First-principles data

- monoclinic Ta₄₉As₆Se₁₇ (Pm, no. 6): r²SCAN+rVV10 bulk modulus 104 GPa
- RhPO4 (Pnma): TASK computed min. direct gap minus Eg (TASK mGGA) 0.03 eV
- orthorhombic Cr₂W₃O₁₂ (Pbcn, no. 60): r2SCAN bulk modulus 46 GPa
- Ta2Te3 (C2/m): r²SCAN+rVV10 heat of formation -0.42 eV per atom
- CaNiSi2O6 (C2/c), (110) surface: r²SCAN+U specific surface energy 1.07 J/m²
- Cu2RuBr5 (Cm): revTPSS (remark: the magnetic order is undecided) highest magnetic moment on any atom 0.38 Bohr magnetons, μ0M 0.04 T, abs(P(EF)) 48 %, lowest energy among non-FM spin configurations, referenced to FM 0.0 meV per magnetic atom
- La2(CN2)3 (C2/m): r2SCAN mass density 4.00 g/cm3, energy relative to competing phases -335 meV per atom, cohesive energy per atom 6.33 eV per atom
- tetragonal TiCoGa₅ (P4/mmm, no. 123), interstitial hydrogen atom: BEEF-vdW binding energy of a single interstitial H atom -1.01 eV, relaxation volume of one H interstitial 3.6 Å^3, ΔM_tot of the cell on adding one H atom 0.00 Bohr magnetons
- rhombohedral Li₂Sn₂Te₃ (R3̄m, no. 166): G0W0 from r²SCAN (with r²SCAN's spin-orbit coupling added) smallest direct bandgap in single-shot GW (G₀W₀) with spin–orbit effects 0.99 eV, computed minimum direct gap minus fundamental gap from G0W0 with spin-orbit coupling 0.00 eV
- NdErNi (Cmcm), (010) surface, no spin: r2SCAN specific surface energy 0.81 J/m²
- monoclinic BaSr₃Be₄F₁₆(211) surface (Pm, no. 6): r2SCAN (remark: perhaps lowered by a distortion) specific surface energy 0.50 J/m²
- LiB28N28 (P2/m): r²SCAN+rVV10 mass density 2.35 g/cm3, energy relative to competing phases 25 meV per atom, cohesive energy per atom 6.84 eV per atom
- hexagonal Ba₅(BO₃)₃Br (P6₃, no. 173): r²SCAN+U ΔSCF, scaled to measurement est. first 4f-to-5d transition energy of Ce(III) in absorption 3.24 eV
- trigonal KMg₇Zn₁₅GaN₁₆ (P3m1, no. 156): r²SCANh cell volume per atom 11.3 A^3/atom
- rhombohedral CsTlMgSnO₄ (R3, no. 146): HSE06 cell volume per atom 19.1 A^3/atom
- trigonal LiPt₂(0001) surface (P3̄m1, no. 164), slab: large: r2SCAN ΔE_H* (r2SCAN) -0.33 eV, adsorption energy of OOH calculated with the r²SCAN functional 4.79 eV, r²SCAN adsorption energy difference ΔE_H − ΔE_OOH -5.12 eV